Relaxed structures from a DFT study of interstitial N at the threading edge (a-type) dislocation in SiC (P63mc)

They can include metastable forms and reference structures, such as a clean host or a free molecule. Learned potentials proposed many of the starting structures, and made any amorphous part.

The defect in the dipole's cell (C240NSi240, net moment 1 μB), relaxed in r2SCAN:
481
Lattice="13.9724 -16.1839 0.0157 16.7774 16.1839 -0.0009 0 0 10.0766" pbc="T T T"
Si 14.809 -13.962 0.014
Si 13.478 -11.265 0.013
Si 10.411 -11.241 0.018
Si 8.994 -8.574 0.013
Si 7.485 -5.976 0.008
Si 3.009 -3.269 0.008
Si 8.905 -3.332 0.007
Si 24.574 -3.055 0.018
Si 26.496 -0.408 0.027
Si 29.592 -0.441 0.017
Si 19.137 -0.251 0.028
Si 4.046 2.111 0.01
Si 7.649 2.098 0.019
Si 25.449 2.308 0.028
Si 28.481 2.254 0.018
Si 22.541 2.516 0.045
Si 19.814 2.569 0.009
Si 24.178 5.048 0.02
Si 21.183 5.193 0.022
Si 19.651 7.726 0.007
Si 22.726 7.683 0.011
Si 21.202 10.246 0.005
Si 18.172 10.345 0.003
Si 16.811 13.046 0.003
Si 13.745 13.078 0.002
Si 4.808 -0.771 0.077
Si 7.115 -0.802 0.11
Si 23.329 -0.303 0.055
C 16.808 2.427 1.83
C 14.837 -13.965 1.904
C 10.416 -11.257 1.901
C 13.489 -11.277 1.903
C 16.624 -11.311 1.908
C 8.992 -8.601 1.891
C 12.034 -8.609 1.896
C 15.115 -8.589 1.9
C 18.232 -8.564 1.905
C 21.331 -8.541 1.907
C 7.484 -6.011 1.879
C 10.503 -5.967 1.888
C 13.53 -5.906 1.892
C 16.619 -5.844 1.892
C 22.901 -5.762 1.906
C 19.758 -5.727 1.91
C 5.959 -3.472 1.851
C 8.91 -3.367 1.883
C 3.024 -3.263 1.89
C 11.854 -3.226 1.89
C 14.888 -3.166 1.885
C 18.02 -3.052 1.883
C 24.613 -3.083 1.914
C 21.389 -2.957 1.91
C 7.301 -0.762 1.935
C 4.678 -0.679 1.927
C 1.835 -0.492 1.878
C 10.034 -0.547 1.88
C 12.966 -0.457 1.875
C 15.962 -0.387 1.853
C 26.522 -0.418 1.913
C 29.587 -0.444 1.904
C 23.399 -0.337 1.937
C 18.927 -0.114 1.912
C 4.101 2.1 1.897
C 7.502 2.058 1.9
C 10.773 2.213 1.884
C 28.5 2.248 1.903
C 13.871 2.299 1.866
C 25.462 2.296 1.907
C 22.513 2.435 1.932
C 19.712 2.602 1.873
C 5.817 4.816 1.891
C 8.976 4.886 1.896
C 12.1 4.974 1.883
C 15.147 5.047 1.871
C 24.175 5.012 1.894
C 18.145 5.124 1.872
C 21.176 5.137 1.892
C 22.723 7.648 1.886
C 10.469 7.67 1.889
C 13.56 7.702 1.883
C 16.607 7.725 1.881
C 19.65 7.695 1.883
C 21.201 10.217 1.878
C 18.177 10.333 1.885
C 12.055 10.387 1.889
C 15.137 10.381 1.886
C 16.818 13.033 1.89
C 13.763 13.063 1.892
Si 13.2 -14.86 2.534
Si 11.911 -12.164 2.534
Si 15.013 -12.183 2.527
Si 10.495 -9.496 2.532
Si 13.562 -9.495 2.529
Si 16.669 -9.492 2.526
Si 19.788 -9.508 2.523
Si 8.999 -6.863 2.527
Si 5.948 -6.819 2.527
Si 12.03 -6.84 2.525
Si 15.095 -6.785 2.522
Si 18.214 -6.711 2.524
Si 21.326 -6.679 2.528
Si 7.456 -4.295 2.517
Si 4.451 -4.248 2.517
Si 10.424 -4.215 2.52
Si 13.414 -4.119 2.517
Si 16.512 -4.034 2.514
Si 26.138 -4.007 2.536
Si 22.963 -3.938 2.534
Si 19.729 -3.846 2.534
Si 5.98 -1.77 2.511
Si 8.731 -1.623 2.518
Si 3.192 -1.501 2.535
Si 11.571 -1.439 2.512
Si 14.551 -1.374 2.498
Si 17.59 -1.265 2.479
Si 24.888 -1.302 2.543
Si 27.997 -1.346 2.538
Si 5.706 0.98 2.471
Si 9.283 1.173 2.499
Si 2.365 1.257 2.508
Si 12.435 1.318 2.5
Si 15.459 1.393 2.49
Si 26.905 1.353 2.54
Si 18.327 1.615 2.467
Si 4.206 3.916 2.501
Si 7.419 3.895 2.497
Si 10.592 4.017 2.503
Si 13.678 4.09 2.502
Si 25.634 4.065 2.537
Si 16.684 4.18 2.499
Si 22.635 4.199 2.545
Si 19.665 4.301 2.525
Si 8.928 6.722 2.512
Si 12.035 6.777 2.511
Si 15.096 6.816 2.512
Si 21.18 6.849 2.531
Si 24.226 6.754 2.532
Si 18.123 6.852 2.519
Si 19.665 9.418 2.524
Si 10.481 9.491 2.515
Si 13.586 9.486 2.516
Si 16.638 9.477 2.52
Si 18.269 12.082 2.523
Si 15.257 12.15 2.521
Si 17.062 14.807 2.52
Si 23.891 1.427 2.551
Si 21.724 -1.199 2.668
Si 21.007 1.638 2.727
C 20.182 -0.122 2.807
C 5.96 -1.859 4.328
C 13.25 -14.864 4.433
C 11.937 -12.17 4.429
C 15.033 -12.186 4.427
C 10.505 -9.503 4.423
C 13.573 -9.5 4.424
C 16.676 -9.493 4.428
C 19.791 -9.52 4.432
C 9.005 -6.869 4.41
C 12.03 -6.851 4.416
C 5.946 -6.825 4.407
C 15.093 -6.79 4.422
C 18.217 -6.714 4.431
C 21.328 -6.687 4.436
C 4.445 -4.275 4.39
C 7.457 -4.324 4.393
C 10.421 -4.239 4.403
C 13.393 -4.134 4.412
C 16.497 -4.038 4.418
C 22.99 -3.959 4.449
C 26.166 -4.016 4.438
C 19.736 -3.823 4.442
C 8.759 -1.7 4.398
C 3.236 -1.522 4.41
C 11.532 -1.466 4.407
C 14.512 -1.394 4.395
C 28.062 -1.357 4.433
C 17.58 -1.277 4.356
C 24.99 -1.307 4.436
C 5.652 1.06 4.415
C 9.262 1.175 4.416
C 2.403 1.262 4.419
C 12.393 1.307 4.405
C 26.956 1.348 4.434
C 15.436 1.374 4.391
C 23.934 1.43 4.441
C 18.365 1.603 4.362
C 4.211 3.926 4.411
C 7.411 3.868 4.411
C 10.58 4.006 4.408
C 13.665 4.073 4.402
C 25.658 4.06 4.433
C 16.681 4.159 4.397
C 22.678 4.245 4.422
C 19.664 4.309 4.406
C 8.923 6.708 4.415
C 12.032 6.764 4.411
C 15.096 6.804 4.406
C 18.119 6.848 4.404
C 24.24 6.767 4.417
C 21.18 6.853 4.408
C 19.663 9.41 4.402
C 10.488 9.478 4.421
C 13.596 9.477 4.414
C 16.645 9.471 4.407
C 15.284 12.14 4.413
C 18.287 12.073 4.403
C 17.116 14.792 4.415
C 22.062 -1.324 4.47
N 21.155 1.878 4.452
Si 18.961 -0.115 4.774
Si 13.507 -11.282 5.049
Si 16.633 -11.314 5.041
Si 12.04 -8.615 5.047
Si 15.118 -8.593 5.043
Si 18.235 -8.572 5.044
Si 21.332 -8.552 5.045
Si 7.482 -6.026 5.045
Si 10.501 -5.979 5.044
Si 13.522 -5.915 5.04
Si 16.612 -5.846 5.04
Si 19.762 -5.734 5.044
Si 5.956 -3.517 5.047
Si 8.9 -3.422 5.047
Si 3.049 -3.277 5.037
Si 11.826 -3.241 5.036
Si 14.855 -3.172 5.029
Si 17.996 -3.038 5.028
Si 4.794 -0.696 5.002
Si 12.911 -0.472 5.032
Si 15.926 -0.4 5.009
Si 7.496 2.016 5.035
Si 4.103 2.114 5.023
Si 10.755 2.206 5.029
Si 13.854 2.281 5.024
Si 16.832 2.396 5.029
Si 5.818 4.805 5.029
Si 8.969 4.863 5.023
Si 12.094 4.959 5.026
Si 15.146 5.029 5.028
Si 18.142 5.117 5.04
Si 21.18 5.138 5.047
Si 22.722 7.645 5.049
Si 10.472 7.656 5.031
Si 13.564 7.691 5.033
Si 16.609 7.718 5.037
Si 19.648 7.691 5.042
Si 21.198 10.205 5.043
Si 18.187 10.328 5.038
Si 12.071 10.379 5.038
Si 15.151 10.373 5.038
Si 16.852 13.025 5.039
Si 13.802 13.057 5.039
Si 14.87 -13.97 5.051
Si 10.438 -11.262 5.056
Si 9.003 -8.598 5.051
Si 22.912 -5.778 5.055
Si 24.654 -3.082 5.057
Si 21.44 -2.975 5.1
Si 7.275 -1.025 5.098
Si 9.967 -0.563 5.057
Si 1.914 -0.501 5.059
Si 29.657 -0.452 5.06
Si 26.606 -0.422 5.059
Si 23.546 -0.33 5.082
Si 28.541 2.241 5.057
Si 25.505 2.292 5.069
Si 22.609 2.525 5.069
Si 19.728 2.603 5.058
Si 24.207 5.038 5.061
C 19.017 -0.315 6.746
C 14.861 -13.966 6.946
C 13.5 -11.271 6.939
C 16.625 -11.307 6.937
C 10.436 -11.248 6.942
C 9.006 -8.578 6.931
C 12.039 -8.597 6.935
C 15.116 -8.586 6.937
C 18.234 -8.576 6.942
C 21.334 -8.55 6.944
C 7.486 -5.997 6.919
C 10.497 -5.946 6.926
C 13.523 -5.898 6.93
C 16.616 -5.846 6.936
C 19.755 -5.743 6.944
C 5.955 -3.497 6.908
C 3.042 -3.276 6.906
C 8.873 -3.35 6.913
C 11.819 -3.219 6.921
C 14.865 -3.164 6.92
C 18.009 -3.063 6.927
C 5.135 -0.781 6.876
C 6.775 -0.807 6.888
C 2.036 -0.506 6.941
C 9.811 -0.549 6.935
C 12.88 -0.466 6.919
C 15.929 -0.415 6.896
C 29.679 -0.449 6.947
C 4.104 2.116 6.926
C 7.586 2.089 6.933
C 10.799 2.228 6.924
C 28.535 2.248 6.946
C 13.883 2.292 6.912
C 16.879 2.364 6.91
C 19.755 2.584 6.905
C 22.628 2.556 6.917
C 5.829 4.797 6.93
C 8.995 4.899 6.918
C 12.112 4.983 6.918
C 15.167 5.034 6.914
C 18.159 5.122 6.918
C 24.207 5.057 6.941
C 21.182 5.179 6.916
C 10.472 7.679 6.927
C 13.568 7.705 6.923
C 16.613 7.73 6.92
C 19.646 7.715 6.917
C 22.725 7.674 6.924
C 21.197 10.226 6.916
C 18.182 10.342 6.918
C 12.056 10.396 6.931
C 15.146 10.387 6.925
C 16.847 13.036 6.922
C 13.78 13.067 6.929
C 22.884 -5.744 6.955
C 24.602 -3.066 6.954
C 21.323 -2.897 6.982
C 26.602 -0.418 6.951
C 23.569 -0.333 6.951
C 25.511 2.302 6.956
Si 4.581 -2.49 7.547
Si 16.338 -2.198 7.541
Si 19.528 -2.056 7.517
Si 14.309 0.513 7.541
Si 17.344 0.581 7.492
Si 20.132 0.882 7.518
Si 12.283 3.191 7.546
Si 15.325 3.255 7.543
Si 10.522 5.859 7.549
Si 13.615 5.917 7.549
Si 16.518 -13.109 7.571
Si 13.351 -13.049 7.574
Si 11.987 -10.369 7.572
Si 15.079 -10.389 7.567
Si 18.226 -10.431 7.566
Si 8.963 -10.312 7.579
Si 7.49 -7.71 7.569
Si 10.522 -7.702 7.569
Si 13.566 -7.689 7.564
Si 16.662 -7.668 7.562
Si 19.776 -7.612 7.564
Si 5.958 -5.18 7.566
Si 8.965 -5.095 7.568
Si 11.97 -5.003 7.56
Si 15.026 -4.963 7.555
Si 18.137 -4.881 7.553
Si 24.49 -4.868 7.572
Si 21.314 -4.784 7.581
Si 7.345 -2.545 7.569
Si 10.25 -2.33 7.56
Si 13.262 -2.256 7.55
Si 26.257 -2.192 7.576
Si 23.081 -2.084 7.586
Si 3.757 0.342 7.567
Si 8.092 0.338 7.583
Si 0.559 0.447 7.564
Si 11.241 0.451 7.559
Si 25.164 0.536 7.598
Si 28.209 0.479 7.58
Si 22.343 0.853 7.568
Si 5.837 2.927 7.567
Si 9.127 3.091 7.551
Si 27.067 3.172 7.582
Si 24.124 3.327 7.592
Si 18.257 3.389 7.558
Si 21.196 3.487 7.576
Si 7.388 5.773 7.55
Si 16.641 5.978 7.556
Si 19.657 6 7.566
Si 22.715 5.963 7.576
Si 21.189 8.515 7.565
Si 8.906 8.591 7.554
Si 12.021 8.596 7.554
Si 15.097 8.616 7.556
Si 18.141 8.598 7.559
Si 19.728 11.163 7.559
Si 13.634 11.288 7.557
Si 16.703 11.267 7.557
Si 18.424 13.905 7.558
Si 15.381 13.962 7.558
C 7.491 -7.696 9.448
C 5.962 -5.149 9.437
C 4.524 -2.476 9.43
C 7.402 -2.503 9.435
C 10.3 -2.306 9.449
C 13.311 -2.239 9.448
C 16.383 -2.186 9.444
C 3.566 0.37 9.436
C 8.289 0.376 9.439
C 11.347 0.474 9.44
C 14.393 0.532 9.431
C 17.458 0.597 9.406
C 20.403 0.888 9.434
C 12.32 3.209 9.443
C 15.359 3.278 9.422
C 18.297 3.393 9.425
C 21.198 3.527 9.439
C 13.626 5.931 9.443
C 16.652 5.984 9.439
C 19.662 6.015 9.443
C 21.194 8.526 9.446
C 15.094 8.624 9.448
C 18.138 8.605 9.446
C 19.715 11.169 9.448
C 18.373 13.916 9.449
C 14.432 -15.725 9.464
C 16.487 -13.101 9.474
C 13.311 -13.039 9.469
C 11.97 -10.362 9.464
C 15.067 -10.382 9.468
C 18.226 -10.432 9.472
C 8.945 -10.312 9.46
C 10.52 -7.696 9.456
C 13.566 -7.68 9.461
C 16.664 -7.663 9.464
C 19.775 -7.602 9.472
C 22.877 -7.587 9.473
C 8.981 -5.078 9.45
C 11.984 -4.988 9.455
C 15.042 -4.952 9.454
C 18.15 -4.874 9.457
C 24.475 -4.86 9.472
C 21.313 -4.781 9.482
C 26.206 -2.187 9.476
C 23.024 -2.09 9.487
C 19.572 -2.049 9.464
C 25.024 0.546 9.489
C 28.121 0.488 9.472
C 22.032 0.849 9.451
C 5.841 2.886 9.465
C 9.158 3.108 9.459
C 27.023 3.181 9.469
C 24.074 3.315 9.47
C 7.388 5.775 9.457
C 10.531 5.871 9.453
C 22.716 5.976 9.451
C 12.018 8.605 9.452
C 13.615 11.296 9.453
C 16.686 11.276 9.451
C 15.331 13.969 9.453
Si 16.018 -0.387 10.044
Si 16.923 2.382 10.033
Si 16.608 -11.302 10.088
Si 12.032 -8.591 10.086
Si 15.11 -8.579 10.083
Si 18.232 -8.572 10.082
Si 21.332 -8.543 10.085
Si 10.504 -5.94 10.083
Si 13.533 -5.886 10.078
Si 16.625 -5.836 10.073
Si 19.752 -5.743 10.085
Si 22.884 -5.742 10.086
Si 5.955 -3.433 10.066
Si 11.855 -3.2 10.079
Si 14.9 -3.147 10.069
Si 18.04 -3.05 10.062
Si 21.322 -2.913 10.084
Si 1.904 -0.496 10.071
Si 9.95 -0.525 10.078
Si 12.965 -0.446 10.067
Si 10.851 2.241 10.07
Si 13.933 2.309 10.056
Si 5.828 4.795 10.068
Si 9.009 4.912 10.073
Si 12.129 4.995 10.067
Si 15.182 5.048 10.063
Si 18.18 5.124 10.075
Si 10.476 7.687 10.07
Si 13.57 7.715 10.07
Si 16.617 7.733 10.075
Si 12.046 10.405 10.073
Si 15.134 10.395 10.076

The defect in the dipole's cell (C240NSi240, charge +1), relaxed in r2SCAN:
481
Lattice="13.9724 -16.1839 0.0157 16.7774 16.1839 -0.0009 0 0 10.0766" pbc="T T T"
Si 7.486 -5.975 0.006
Si 3.011 -3.268 0.007
Si 8.906 -3.334 0.009
Si 11.854 -3.203 0.007
Si 9.95 -0.527 0.008
Si 26.5 -0.408 0.012
Si 23.344 -0.301 0.027
Si 4.045 2.11 0.01
Si 7.647 2.096 0.023
Si 10.847 2.24 0.003
Si 22.552 2.526 0.017
Si 19.81 2.582 0.013
Si 9.008 4.911 0.001
Si 21.184 5.199 0.015
Si 19.651 7.731 0.006
Si 22.728 7.685 0.006
Si 21.203 10.248 0.004
Si 18.173 10.348 0.003
Si 16.813 13.047 0.001
Si 4.812 -0.771 0.076
Si 7.119 -0.804 0.113
C 14.838 -13.966 1.9
C 10.42 -11.256 1.892
C 13.49 -11.277 1.899
C 16.625 -11.311 1.908
C 8.996 -8.598 1.885
C 12.036 -8.609 1.893
C 15.116 -8.589 1.9
C 18.233 -8.566 1.906
C 21.333 -8.544 1.908
C 7.486 -6.01 1.877
C 10.506 -5.967 1.887
C 13.533 -5.906 1.895
C 16.623 -5.844 1.898
C 22.907 -5.773 1.903
C 19.762 -5.734 1.909
C 5.963 -3.47 1.851
C 8.915 -3.37 1.884
C 3.027 -3.261 1.889
C 11.859 -3.227 1.896
C 14.894 -3.165 1.897
C 18.033 -3.051 1.9
C 24.619 -3.088 1.904
C 21.412 -2.993 1.892
C 7.312 -0.764 1.935
C 4.685 -0.676 1.928
C 1.839 -0.492 1.876
C 10.044 -0.549 1.887
C 12.982 -0.458 1.89
C 16.003 -0.389 1.892
C 26.534 -0.418 1.9
C 29.592 -0.444 1.898
C 23.446 -0.339 1.903
C 18.999 -0.107 1.919
C 4.1 2.102 1.897
C 7.5 2.056 1.904
C 10.773 2.21 1.894
C 28.504 2.248 1.894
C 13.876 2.298 1.884
C 25.472 2.297 1.887
C 16.822 2.424 1.862
C 22.55 2.464 1.895
C 19.704 2.623 1.883
C 5.817 4.815 1.893
C 8.976 4.884 1.901
C 12.101 4.972 1.892
C 15.149 5.046 1.884
C 24.184 5.021 1.88
C 18.143 5.131 1.877
C 21.178 5.141 1.886
C 22.724 7.65 1.881
C 10.471 7.667 1.892
C 13.561 7.7 1.888
C 16.606 7.728 1.884
C 19.65 7.698 1.882
C 21.203 10.219 1.876
C 18.178 10.335 1.885
C 12.058 10.384 1.888
C 15.138 10.381 1.886
C 16.82 13.034 1.888
C 13.766 13.062 1.888
C 20.422 -0.064 2.329
Si 13.204 -14.86 2.528
Si 11.914 -12.164 2.527
Si 15.013 -12.184 2.525
Si 10.497 -9.495 2.526
Si 13.563 -9.497 2.527
Si 16.669 -9.495 2.526
Si 19.788 -9.512 2.525
Si 9.001 -6.862 2.524
Si 5.949 -6.817 2.524
Si 12.031 -6.842 2.525
Si 15.095 -6.788 2.525
Si 18.216 -6.718 2.525
Si 21.331 -6.687 2.528
Si 7.458 -4.295 2.516
Si 4.454 -4.246 2.516
Si 10.426 -4.217 2.522
Si 13.415 -4.122 2.523
Si 16.514 -4.039 2.523
Si 22.976 -3.956 2.528
Si 26.144 -4.011 2.531
Si 19.743 -3.864 2.532
Si 5.987 -1.768 2.511
Si 8.737 -1.628 2.521
Si 3.196 -1.5 2.534
Si 11.578 -1.443 2.52
Si 14.567 -1.378 2.512
Si 17.653 -1.269 2.5
Si 24.916 -1.306 2.525
Si 28.006 -1.346 2.53
Si 5.698 0.987 2.474
Si 9.278 1.168 2.505
Si 2.365 1.257 2.507
Si 12.434 1.317 2.513
Si 15.461 1.395 2.51
Si 23.909 1.43 2.525
Si 26.913 1.353 2.526
Si 18.344 1.606 2.49
Si 4.205 3.916 2.502
Si 7.417 3.893 2.501
Si 10.59 4.015 2.511
Si 13.677 4.093 2.515
Si 25.64 4.067 2.524
Si 16.687 4.187 2.512
Si 22.649 4.217 2.528
Si 19.665 4.32 2.526
Si 8.929 6.719 2.515
Si 12.035 6.776 2.517
Si 15.097 6.82 2.519
Si 24.231 6.76 2.524
Si 18.122 6.861 2.522
Si 21.182 6.856 2.526
Si 19.667 9.423 2.523
Si 10.486 9.485 2.515
Si 13.589 9.486 2.518
Si 16.64 9.481 2.521
Si 18.271 12.085 2.522
Si 15.26 12.151 2.519
Si 17.066 14.808 2.517
Si 21.817 -1.234 2.551
Si 21.06 1.689 2.639
C 5.961 -1.859 4.328
C 13.249 -14.865 4.427
C 11.936 -12.171 4.422
C 15.032 -12.187 4.425
C 10.505 -9.504 4.417
C 13.572 -9.502 4.422
C 16.676 -9.496 4.428
C 19.792 -9.522 4.434
C 9.005 -6.871 4.407
C 12.03 -6.853 4.416
C 5.946 -6.826 4.404
C 15.092 -6.794 4.425
C 18.217 -6.719 4.432
C 21.329 -6.689 4.436
C 4.446 -4.275 4.388
C 7.458 -4.325 4.392
C 10.422 -4.242 4.405
C 13.395 -4.136 4.418
C 16.496 -4.046 4.428
C 26.163 -4.015 4.433
C 22.978 -3.942 4.445
C 19.73 -3.837 4.44
C 8.76 -1.703 4.401
C 3.237 -1.522 4.409
C 11.532 -1.469 4.414
C 14.506 -1.404 4.409
C 28.056 -1.357 4.425
C 17.594 -1.313 4.386
C 21.971 -1.281 4.388
C 24.969 -1.308 4.421
C 5.651 1.063 4.417
C 9.261 1.173 4.422
C 2.403 1.262 4.417
C 12.392 1.307 4.418
C 26.953 1.346 4.421
C 15.43 1.382 4.413
C 23.93 1.43 4.414
C 18.364 1.569 4.401
N 21.145 1.846 4.389
C 4.21 3.925 4.412
C 7.41 3.867 4.415
C 10.579 4.005 4.415
C 13.663 4.076 4.415
C 25.656 4.059 4.419
C 16.682 4.159 4.411
C 22.672 4.239 4.408
C 19.659 4.297 4.407
C 8.923 6.707 4.418
C 12.031 6.767 4.417
C 15.096 6.804 4.413
C 18.12 6.847 4.406
C 24.238 6.765 4.409
C 21.177 6.85 4.404
C 19.663 9.411 4.401
C 10.485 9.483 4.421
C 13.596 9.477 4.415
C 16.646 9.471 4.408
C 15.284 12.141 4.411
C 18.288 12.074 4.402
C 17.115 14.792 4.412
Si 14.87 -13.971 5.048
Si 10.438 -11.263 5.047
Si 13.506 -11.285 5.045
Si 16.632 -11.317 5.041
Si 9.002 -8.6 5.046
Si 12.04 -8.618 5.045
Si 15.117 -8.599 5.044
Si 18.234 -8.579 5.045
Si 21.332 -8.556 5.047
Si 7.482 -6.028 5.043
Si 10.5 -5.982 5.044
Si 13.521 -5.92 5.043
Si 16.611 -5.86 5.045
Si 19.762 -5.749 5.045
Si 5.957 -3.517 5.046
Si 8.901 -3.424 5.049
Si 3.05 -3.276 5.036
Si 11.825 -3.245 5.042
Si 14.855 -3.184 5.042
Si 18.003 -3.084 5.047
Si 24.651 -3.081 5.05
Si 4.795 -0.696 5.003
Si 12.894 -0.469 5.048
Si 15.857 -0.376 5.049
Si 26.598 -0.422 5.048
Si 23.513 -0.325 5.042
Si 7.49 2.014 5.039
Si 4.101 2.114 5.024
Si 10.747 2.207 5.038
Si 28.54 2.24 5.049
Si 13.838 2.291 5.043
Si 22.597 2.513 5.035
Si 19.749 2.59 5.048
Si 5.816 4.802 5.031
Si 8.966 4.862 5.028
Si 12.088 4.964 5.035
Si 15.141 5.034 5.04
Si 24.205 5.035 5.048
Si 18.145 5.121 5.048
Si 21.18 5.137 5.041
Si 22.722 7.644 5.044
Si 10.469 7.658 5.034
Si 13.563 7.693 5.037
Si 16.61 7.721 5.041
Si 19.649 7.694 5.042
Si 21.2 10.206 5.042
Si 18.188 10.33 5.038
Si 12.07 10.38 5.037
Si 15.152 10.375 5.038
Si 16.852 13.026 5.037
Si 13.802 13.058 5.035
Si 22.908 -5.773 5.054
Si 21.409 -2.955 5.073
Si 7.276 -1.028 5.1
Si 9.962 -0.564 5.063
Si 1.914 -0.5 5.058
Si 29.655 -0.452 5.055
Si 18.643 -0.079 5.121
Si 25.504 2.292 5.051
Si 16.813 2.414 5.057
C 14.86 -13.967 6.942
C 13.499 -11.273 6.935
C 16.624 -11.309 6.937
C 10.434 -11.25 6.933
C 9.004 -8.58 6.926
C 12.038 -8.599 6.932
C 15.115 -8.588 6.937
C 18.233 -8.579 6.944
C 21.333 -8.552 6.946
C 7.487 -5.997 6.917
C 10.497 -5.948 6.926
C 13.523 -5.899 6.933
C 16.616 -5.85 6.941
C 19.753 -5.747 6.944
C 5.956 -3.497 6.907
C 8.874 -3.352 6.915
C 3.043 -3.276 6.905
C 11.819 -3.221 6.926
C 14.865 -3.166 6.931
C 18.008 -3.071 6.941
C 24.599 -3.067 6.946
C 5.135 -0.782 6.876
C 6.775 -0.807 6.889
C 9.809 -0.551 6.94
C 2.036 -0.507 6.94
C 12.872 -0.467 6.932
C 29.677 -0.45 6.942
C 15.911 -0.408 6.928
C 26.597 -0.42 6.938
C 18.945 -0.306 6.897
C 23.549 -0.338 6.918
C 4.104 2.115 6.927
C 7.584 2.089 6.937
C 10.795 2.228 6.934
C 28.533 2.246 6.937
C 13.877 2.295 6.932
C 25.506 2.3 6.936
C 16.869 2.372 6.936
C 22.614 2.546 6.891
C 19.75 2.584 6.897
C 5.828 4.795 6.932
C 8.993 4.899 6.923
C 12.109 4.985 6.927
C 15.164 5.037 6.926
C 18.157 5.125 6.923
C 24.202 5.055 6.927
C 21.18 5.18 6.909
C 10.47 7.68 6.929
C 13.567 7.706 6.927
C 16.613 7.731 6.923
C 19.646 7.716 6.916
C 22.724 7.674 6.919
C 21.198 10.227 6.914
C 18.183 10.342 6.918
C 12.055 10.396 6.93
C 15.146 10.388 6.925
C 16.848 13.036 6.92
C 13.779 13.067 6.924
C 22.882 -5.741 6.951
C 21.309 -2.881 6.966
Si 4.582 -2.49 7.547
Si 13.35 -13.05 7.569
Si 16.516 -13.111 7.57
Si 11.986 -10.371 7.567
Si 15.078 -10.392 7.566
Si 18.225 -10.435 7.567
Si 8.962 -10.314 7.569
Si 7.491 -7.71 7.565
Si 10.521 -7.704 7.566
Si 13.566 -7.693 7.564
Si 16.66 -7.675 7.565
Si 19.775 -7.619 7.566
Si 5.959 -5.179 7.565
Si 8.965 -5.096 7.568
Si 11.969 -5.007 7.563
Si 15.024 -4.969 7.562
Si 18.136 -4.895 7.563
Si 24.491 -4.868 7.568
Si 21.313 -4.789 7.571
Si 7.345 -2.547 7.57
Si 10.248 -2.332 7.564
Si 13.257 -2.259 7.561
Si 16.332 -2.205 7.56
Si 26.257 -2.193 7.568
Si 19.523 -2.086 7.556
Si 23.079 -2.085 7.571
Si 3.757 0.342 7.567
Si 8.089 0.337 7.587
Si 0.559 0.446 7.561
Si 11.231 0.452 7.57
Si 14.284 0.518 7.569
Si 25.159 0.535 7.572
Si 28.208 0.479 7.571
Si 17.276 0.615 7.581
Si 22.333 0.845 7.55
Si 20.12 0.906 7.551
Si 5.835 2.925 7.57
Si 9.121 3.091 7.558
Si 12.274 3.195 7.56
Si 27.065 3.171 7.569
Si 15.312 3.268 7.566
Si 24.12 3.323 7.567
Si 18.257 3.399 7.565
Si 21.196 3.491 7.566
Si 7.386 5.77 7.553
Si 10.518 5.86 7.554
Si 13.61 5.922 7.558
Si 16.639 5.984 7.563
Si 19.658 6.005 7.566
Si 22.716 5.964 7.568
Si 21.19 8.517 7.562
Si 8.904 8.589 7.555
Si 12.02 8.598 7.556
Si 15.096 8.619 7.558
Si 18.142 8.602 7.56
Si 19.729 11.165 7.558
Si 13.635 11.288 7.555
Si 16.704 11.268 7.557
Si 18.425 13.905 7.556
Si 15.382 13.962 7.555
C 7.492 -7.696 9.444
C 5.963 -5.149 9.436
C 8.982 -5.079 9.45
C 4.526 -2.475 9.43
C 7.405 -2.504 9.435
C 3.568 0.369 9.436
C 8.292 0.376 9.442
C 20.401 0.899 9.441
C 22.032 0.852 9.439
C 15.357 3.279 9.445
C 24.079 3.318 9.444
C 18.293 3.396 9.432
C 21.195 3.53 9.431
C 16.65 5.986 9.446
C 19.661 6.017 9.443
C 22.716 5.977 9.443
C 21.194 8.527 9.443
C 15.093 8.624 9.45
C 18.138 8.606 9.447
C 19.716 11.17 9.447
C 18.375 13.916 9.447
C 15.332 13.969 9.449
C 14.433 -15.725 9.46
C 16.487 -13.101 9.473
C 13.312 -13.04 9.463
C 11.971 -10.363 9.459
C 15.067 -10.383 9.467
C 18.225 -10.433 9.473
C 8.947 -10.311 9.45
C 10.522 -7.697 9.453
C 13.567 -7.681 9.461
C 16.665 -7.665 9.467
C 19.775 -7.605 9.473
C 22.877 -7.589 9.473
C 11.986 -4.989 9.458
C 15.044 -4.952 9.461
C 18.151 -4.876 9.466
C 24.476 -4.862 9.468
C 21.314 -4.787 9.471
C 10.302 -2.307 9.453
C 13.313 -2.24 9.458
C 16.386 -2.183 9.461
C 26.207 -2.188 9.468
C 19.575 -2.059 9.483
C 23.025 -2.092 9.473
C 11.348 0.474 9.45
C 14.393 0.532 9.456
C 25.025 0.546 9.464
C 28.122 0.487 9.462
C 17.441 0.61 9.457
C 5.841 2.885 9.467
C 9.158 3.107 9.465
C 12.318 3.209 9.457
C 27.024 3.181 9.456
C 7.388 5.774 9.46
C 10.531 5.87 9.458
C 13.625 5.931 9.451
C 12.018 8.605 9.454
C 13.616 11.295 9.451
C 16.687 11.277 9.45
Si 14.809 -13.962 10.087
Si 13.478 -11.267 10.085
Si 16.607 -11.304 10.088
Si 10.413 -11.241 10.085
Si 8.995 -8.573 10.084
Si 12.032 -8.592 10.084
Si 15.11 -8.582 10.083
Si 18.232 -8.576 10.084
Si 21.333 -8.547 10.086
Si 10.504 -5.942 10.083
Si 13.532 -5.889 10.081
Si 16.624 -5.841 10.079
Si 19.755 -5.75 10.085
Si 22.888 -5.748 10.082
Si 5.957 -3.433 10.066
Si 14.898 -3.152 10.079
Si 18.038 -3.057 10.077
Si 24.58 -3.058 10.085
Si 21.337 -2.933 10.076
Si 1.905 -0.495 10.069
Si 12.961 -0.449 10.081
Si 16.012 -0.392 10.08
Si 29.595 -0.441 10.089
Si 19.141 -0.258 10.082
Si 13.927 2.312 10.076
Si 25.454 2.31 10.083
Si 28.483 2.253 10.085
Si 16.92 2.398 10.064
Si 5.827 4.793 10.071
Si 12.127 4.997 10.076
Si 15.18 5.055 10.075
Si 18.179 5.133 10.079
Si 24.182 5.051 10.082
Si 10.477 7.686 10.073
Si 13.57 7.717 10.075
Si 16.616 7.738 10.078
Si 12.048 10.404 10.072
Si 15.135 10.396 10.076
Si 13.748 13.078 10.074
